orthorhombic ScY2SiC [Cmcm], point defect He_i; DFT (r2SCAN) (remark: in a cell of 40 atoms); single-atom helium binding energy in the host -1.24 eV; volume occupied by a single inserted He atom 1.3 Å³
monoclinic Al8Y2SrC8 [P2/m], point defect He_i; DFT (r2SCAN); single-atom helium binding energy in the host -0.40 eV; volume occupied by a single inserted He atom 3.0 Å³; net cell magnetic moment change ΔM for one added He atom 0.00 Bohr magnetons
YNi6Ga4 [P-6m2], interstitial He; DFT (r2SCAN) (remark: in a cell of 22 atoms); single-atom helium binding energy in the host -2.55 eV; volume occupied by a single inserted He atom 7.2 Å³
monoclinic Ta6Hf2YN10 [Pm], point defect He_i; DFT (r2SCAN); single-atom helium binding energy in the host -0.49 eV; volume occupied by a single inserted He atom 1.5 Å³; net cell magnetic moment change ΔM for one added He atom 0.00 Bohr magnetons
cubic Ni6Dy3Si2 [Im-3m], point defect He_i; DFT (r2SCAN) (remark: 4f moments left out); single-atom helium binding energy in the host -2.17 eV; volume occupied by a single inserted He atom 6.2 Å³; net cell magnetic moment change ΔM for one added He atom 2.08 Bohr magnetons
rhombohedral Hf2CaN2 [R-3m], point defect He_i; DFT (r2SCAN); single-atom helium binding energy in the host -1.40 eV; volume occupied by a single inserted He atom 3.0 Å³; net cell magnetic moment change ΔM for one added He atom 0.94 Bohr magnetons
trigonal Ta10Ge6Si [P-31m], point defect He_i; DFT (r2SCAN) (remark: in a cell of 17 atoms); single-atom helium binding energy in the host -3.33 eV; volume occupied by a single inserted He atom 5.6 Å³
hexagonal dihafnium selenide [P63/mmc], point defect He_i; DFT (r2SCAN); single-atom helium binding energy in the host -2.92 eV; volume occupied by a single inserted He atom 7.5 Å³; net cell magnetic moment change ΔM for one added He atom 0.00 Bohr magnetons
rhombohedral Al4Ta2C5 [R-3m], point defect He_i; DFT (r2SCAN); single-atom helium binding energy in the host -2.02 eV; volume occupied by a single inserted He atom 2.9 Å³; net cell magnetic moment change ΔM for one added He atom 0.00 Bohr magnetons
triclinic titanium dioxide [P-1], point defect He_i; DFT (r2SCAN); single-atom helium binding energy in the host -0.60 eV; volume occupied by a single inserted He atom 9.5 Å³; net cell magnetic moment change ΔM for one added He atom 0.00 Bohr magnetons
tetragonal Os4ScSi2 [P42/mnm], point defect He_i; DFT (r2SCAN) (remark: in a cell of 28 atoms); single-atom helium binding energy in the host -2.72 eV; volume occupied by a single inserted He atom 4.8 Å³
hexagonal Sn3Ta2Zr3 [P63/mcm], point defect He_i; DFT (r2SCAN); single-atom helium binding energy in the host -1.86 eV; volume occupied by a single inserted He atom 4.4 Å³; net cell magnetic moment change ΔM for one added He atom 0.00 Bohr magnetons
triclinic Ta2Hf4CsN9 [P-1], point defect He_i; DFT (r2SCAN); single-atom helium binding energy in the host -0.02 eV; volume occupied by a single inserted He atom 0.4 Å³; net cell magnetic moment change ΔM for one added He atom 0.00 Bohr magnetons
triclinic CaSi2O5, point defect He_i; DFT (r2SCAN); single-atom helium binding energy in the host -1.37 eV; volume occupied by a single inserted He atom 8.0 Å³; net cell magnetic moment change ΔM for one added He atom 0.00 Bohr magnetons
rhombohedral Zr3C2Bi2 [R-3m], point defect He_i; DFT (r2SCAN) (remark: in a cell of 21 atoms); single-atom helium binding energy in the host -0.19 eV; volume occupied by a single inserted He atom 131.9 Å³
Sc6Os6Ga16Sn [Fm-3m], interstitial He; DFT (r2SCAN); single-atom helium binding energy in the host -0.61 eV; volume occupied by a single inserted He atom 8.1 Å³; net cell magnetic moment change ΔM for one added He atom 0.00 Bohr magnetons
Mn5Si3-type Y5Si3, point defect He_i; DFT (r2SCAN); single-atom helium binding energy in the host -1.45 eV; volume occupied by a single inserted He atom 4.6 Å³; net cell magnetic moment change ΔM for one added He atom 0.00 Bohr magnetons
cubic Ru6MgSc4As6 [Im-3m], point defect He_i; DFT (r2SCAN) (remark: in a cell of 17 atoms); single-atom helium binding energy in the host -1.94 eV; volume occupied by a single inserted He atom 6.9 Å³
Nb4WO13 [P1], interstitial He; DFT (r2SCAN); single-atom helium binding energy in the host -0.44 eV; volume occupied by a single inserted He atom 1.0 Å³; net cell magnetic moment change ΔM for one added He atom 0.00 Bohr magnetons
cubic Pa3P4 [I-43d], point defect He_i; DFT (r2SCAN); single-atom helium binding energy in the host -2.52 eV; volume occupied by a single inserted He atom 5.0 Å³; net cell magnetic moment change ΔM for one added He atom 0.00 Bohr magnetons
tetragonal calcium metatantalate [P42/mnm], point defect He_i; DFT (r2SCAN); single-atom helium binding energy in the host -0.97 eV; volume occupied by a single inserted He atom 0.6 Å³; net cell magnetic moment change ΔM for one added He atom 0.00 Bohr magnetons
triclinic Al8CO4N4 [P1], point defect He_i; DFT (r2SCAN); single-atom helium binding energy in the host -0.56 eV; volume occupied by a single inserted He atom 2.7 Å³; net cell magnetic moment change ΔM for one added He atom 0.00 Bohr magnetons
monoclinic SnPb3Al2Zr8MgN4 [Pm], point defect He_i; DFT (r2SCAN); single-atom helium binding energy in the host -0.56 eV; volume occupied by a single inserted He atom 6.0 Å³; net cell magnetic moment change ΔM for one added He atom 0.00 Bohr magnetons
monoclinic ordered Ge0.5Si0.5O2 [C2], point defect He_i; DFT (r2SCAN); single-atom helium binding energy in the host -0.39 eV; volume occupied by a single inserted He atom 15.3 Å³